compound & symmetry & theory & result & measured \\
\hline
InAlO3 & P63/mmc & r2SCAN & mass density 5.80 g/cm^3; decomposition energy (negative if stable) 32 meV atom⁻¹; cohesion energy 5.45 eV atom⁻¹ & - \\
AgCl & Pm-3m & r2SCAN & mass density 6.08 g/cm^3; decomposition energy (negative if stable) 122 meV atom⁻¹; cohesion energy 2.60 eV atom⁻¹ & AgCl (Fm-3m): cohesive energy = 127 kcal/mol (six-coordinate structure); AgCl (chlorargyrite, rock salt, Fm-3m): density = 5.571 g/cm³ (299 K, X-ray diffraction) \\
BaPdSb & P213 & r2SCAN & mass density 6.68 g/cm^3; decomposition energy (negative if stable) 40 meV atom⁻¹; cohesion energy 3.89 eV atom⁻¹; D(EF) 0.28 per eV per atom & - \\
KVBr6 & C2/c & r2SCAN+rVV10 & mass density 4.18 g/cm^3; decomposition energy (negative if stable) 44 meV atom⁻¹; cohesion energy 2.90 eV atom⁻¹ & - \\
Lu2SnC MAX phase & - & r2SCAN & mass density 9.66 g/cm^3; decomposition energy (negative if stable) -46 meV atom⁻¹; cohesion energy 5.56 eV atom⁻¹; D(EF) 0.26 per eV per atom & - \\
ThRe2SiC & Cmcm & r2SCAN & mass density 13.20 g/cm^3; decomposition energy (negative if stable) -29 meV atom⁻¹; cohesion energy 7.19 eV atom⁻¹; D(EF) 0.52 per eV per atom & - \\
K2Mg2(SO4)3 & #198 & r2SCAN & mass density 2.82 g/cm^3; decomposition energy (negative if stable) -28 meV atom⁻¹; cohesion energy 4.65 eV atom⁻¹ & density = 2.83 g/cm³ (langbeinite, specific gravity) \\
Li7Ge2VO10 & #8 & r2SCAN & mass density 3.21 g/cm^3; decomposition energy (negative if stable) 14 meV atom⁻¹; cohesion energy 4.88 eV atom⁻¹ & - \\
BaCdTe2 & #186 & r2SCAN & mass density 5.18 g/cm^3; decomposition energy (negative if stable) 154 meV atom⁻¹; cohesion energy 3.10 eV atom⁻¹ & - \\
TmAgGe2S4 & #8 & r2SCAN+rVV10 & mass density 5.53 g/cm^3 & - \\
Ba3SnS & #62 & r2SCAN+rVV10 & mass density 4.52 g/cm^3; decomposition energy (negative if stable) 39 meV atom⁻¹; cohesion energy 4.06 eV atom⁻¹ & - \\
Sc2Cr3O12 & Pbcn & r2SCAN & mass density 3.16 g/cm^3; decomposition energy (negative if stable) 23 meV atom⁻¹; cohesion energy 5.49 eV atom⁻¹ & - \\
Na2S & P63mc & PBEsol & mass density 1.99 g/cm^3 & Na2S (Fm-3m): density = 1.856 g/cm³ (293 K) \\
K2BaSrAs2 & #160 & r2SCAN+rVV10 & mass density 3.37 g/cm^3; decomposition energy (negative if stable) 69 meV atom⁻¹; cohesion energy 2.97 eV atom⁻¹ & - \\
Li6Si2O7 & #113 & r2SCAN & mass density 2.44 g/cm^3; cohesion energy 5.19 eV atom⁻¹ & - \\
Mn2AlB4 & #71 & r2SCAN & mass density 5.09 g/cm^3; cohesion energy 5.23 eV atom⁻¹; D(EF) 0.212 per eV per atom & - \\
NaLi(N3)2 & P-1 & r2SCAN+rVV10 & mass density 1.98 g/cm^3; decomposition energy (negative if stable) 35 meV atom⁻¹; cohesion energy 4.13 eV atom⁻¹ & - \\
Li4PdPt3 & #187 & r2SCAN+rVV10 & mass density 11.10 g/cm^3; decomposition energy (negative if stable) 5 meV atom⁻¹; cohesion energy 4.20 eV atom⁻¹; D(EF) 0.28 per eV per atom & - \\
InNbO3 & #148 & vdW-DF-cx & mass density 5.02 g/cm^3 & - \\
KSbSe2 & #9 & r2SCAN+rVV10 & mass density 3.97 g/cm^3; decomposition energy (negative if stable) 33 meV atom⁻¹; cohesion energy 3.06 eV atom⁻¹ & - \\
InSnF5 & #75 & r2SCAN+rVV10 & mass density 4.48 g/cm^3; decomposition energy (negative if stable) 44 meV atom⁻¹; cohesion energy 4.13 eV atom⁻¹ & - \\
NbCuB4 & #166 & r2SCAN & mass density 5.77 g/cm^3; cohesion energy 6.10 eV atom⁻¹; D(EF) 0.057 per eV per atom & - \\
Na3PO4 & #31 & r2SCAN & mass density 2.51 g/cm^3; decomposition energy (negative if stable) 13 meV atom⁻¹; cohesion energy 4.60 eV atom⁻¹ & Na3PO4 (P-421c): cohesive energy = 3550.7 kJ/mol (enthalpy of atomisation at 298.15 K) \\
TlI3 & C2/m & r2SCAN+rVV10 & mass density 5.82 g/cm^3; cohesion energy 2.02 eV atom⁻¹ & - \\